With DFT-PBEsol, we obtain for Hf₅Zr₂C₇ in No. 139 ((001) in-plane biaxial strain of -3%) a lattice constant a of 3.172 Å, a lattice constant c of 32.75 Å, a density of 11.68 g/cm³, a mean distance to the nearest neighbour of 2.243 Å, a shortest distance from C to its first shell of neighbours of 2.243 Å and a longest distance from C to its first shell of neighbours of 2.354 Å.
Calculations on LiAuO in C2/c (at 2.5 GPa) with optB88-vdW yield a computed band gap of 0.85 eV.
With DFT-PBEsol, we obtain for In4AlPSb4 in P4mm (at 8 GPa) a density of 7.754 g/cm³, a mean distance to the nearest neighbour of 2.981 Å, a shortest distance from Al to its first shell of neighbours of 2.914 Å, a longest distance from Al to its first shell of neighbours of 3.427 Å and a change in volume of -16.75 %.
With DFT-r2SCAN, we obtain for ordered Ta₀.₅Nb₀.₅C in No. 123 a volume of 11.2 Å³ per atom.
With AM05, we obtain for CdZrO3 in R3c (+0.5% biaxial strain in the (10-10) plane) a computed band gap of 2.56 eV.
With DFT-r2SCAN, we obtain for Cs2YAgF6 in Fm-3m (+4.5% biaxial strain in the (110) plane) a volume of 20.4 Å³ per atom.
Calculations on InTlNSb in No. 156 with DFT-PBEsol yield a volume of 23.1 Å³ per atom.
Calculations on ordered Ge₀.₅Si₂.₅N₄ in No. 6 with DFT-PBEsol yield an electron effective mass of 0.47 electron masses.
Calculations on CaSn₃O₄ in No. 8 (at p = 2 GPa) with r2SCAN+rVV10 yield an electron effective mass of 1.34 electron masses.
Calculations on Li₂MnFeO₄ in No. 3 (ε_[010] = +1.5%, uniaxial) with DFT-PBEsol yield a volume of 8.7 Å³ per atom.
With DFT-PBE, we obtain for CoFe in No. 65 a formation energy of -0.01 eV per atom.
Calculations on ordered W₀.₅Mo₀.₅N in No. 51 with DFT (LDA) yield a density of states within about 0.2 eV of the Fermi level of 0.438 states/eV per atom.
Calculations on CsSnF3 in Pm-3m with PBE+SOC yield a Poisson's ratio (Hill average) of 0.322, a longitudinal speed of sound in a polycrystal of 3.697 km/s, a transverse speed of sound in a polycrystal of 1.894 km/s and an elastic Debye temperature of 224.7 K.
Calculations on Cr2HF in P-4m2 with DFT-PBE (remark: not the ground state) yield a density of 4.803 g/cm³, a mean distance to the nearest neighbour of 1.843 Å, a lattice constant a of 2.856 Å, a lattice constant c of 5.256 Å and a mean distance from the Cr site to its 2 nearest neighbours of 1.730 Å.
With DFT-PBE, we obtain for MgIn in P4/mmm (-2% biaxial strain in the (110) plane) (remark: without LO-TO splitting) a highest zone-center phonon of 196 cm⁻¹.
Calculations on ZrTaN₂ in No. 187 (ε_[112̄0] = -1.5%, uniaxial) with DFT-PBE yield a lowest optical phonon at the zone centre (negative if imaginary) of 134.2 cm⁻¹.